Crystal	Space group	Theory	Result
MgPt5As	P4/mmm	r2SCAN	percent change in lattice parameter a per 1% change in volume 0.31; percentage change in lattice constant c for a volume change of 1% 0.38
MoO5P	Cc, monoclinic	r2SCAN+U	percent change in lattice parameter a per 1% change in volume 0.02; Δb/b (%) per 1% ΔV/V 0.64; percentage change in lattice constant c for a volume change of 1% 0.22
alpha-copper(II) orthovanadate	P-1, triclinic	r2SCAN	percent change in lattice parameter a per 1% change in volume 0.11; Δb/b (%) per 1% ΔV/V 0.66; percentage change in lattice constant c for a volume change of 1% 0.09
CaGe	Cmcm, orthorhombic	r2SCAN	percent change in lattice parameter a per 1% change in volume 0.33; Δb/b (%) per 1% ΔV/V 0.36; percentage change in lattice constant c for a volume change of 1% 0.31
SrAu2Ga2	P4/nmm	r2SCAN	percent change in lattice parameter a per 1% change in volume 0.40; percentage change in lattice constant c for a volume change of 1% 0.21
CoCeGeH	P4/nmm, tetragonal	r2SCAN	percent change in lattice parameter a per 1% change in volume 0.21; percentage change in lattice constant c for a volume change of 1% 0.58
patrónite (vanadium tetrasulfide)	-	r2SCAN+rVV10	percent change in lattice parameter a per 1% change in volume 0.25; Δb/b (%) per 1% ΔV/V 0.46; percentage change in lattice constant c for a volume change of 1% 0.43
AlFe2Ge	P4/mmm, tetragonal	r2SCAN	percent change in lattice parameter a per 1% change in volume 0.23; percentage change in lattice constant c for a volume change of 1% 0.54
GaInAg2Te4	I-42m, tetragonal	r2SCAN+rVV10	percent change in lattice parameter a per 1% change in volume 0.35; percentage change in lattice constant c for a volume change of 1% 0.31
K2SnO2	P212121	r2SCAN	percent change in lattice parameter a per 1% change in volume 0.33; Δb/b (%) per 1% ΔV/V 0.25; percentage change in lattice constant c for a volume change of 1% 0.42
hexagonal diamond Si	P63/mmc	r2SCAN	percent change in lattice parameter a per 1% change in volume 0.34; percentage change in lattice constant c for a volume change of 1% 0.32
orthorhombic perovskite lanthanum gallate	-	r2SCAN	percent change in lattice parameter a per 1% change in volume 0.39; Δb/b (%) per 1% ΔV/V 0.38; percentage change in lattice constant c for a volume change of 1% 0.23